Computed values

- amorphous SiO$_{2}$ with 4.1 OH/nm², band of the antisymmetric C-H stretch of CH3 bonded to O (2 modes per cell) at the reacting site after the step O-H* + SiMe3(OMe) → O-SiMe2(OMe)* + CH4, in-plane cell area of 1.5 nm²: DFT (PBEsol) (remark: not checked against measurements; one small patch, and a learned potential made the glass; the product may have lower forms) infrared band strength per cell for out-of-plane polarisation 4.9 km/mol
- bare Si(001)-2×1, band of the symmetric B-H stretch of BH2 bonded to Si (one mode per cell) at the reacting site after the step BH3(g) → BH2* + H* (at the two atoms of one dimer (bare Si and bare Si)), in-plane cell area of 2.4 nm²: r²SCAN+rVV10 (remark: not checked against measurements; the product may have lower forms) infrared band strength per cell for out-of-plane polarisation 25 km/mol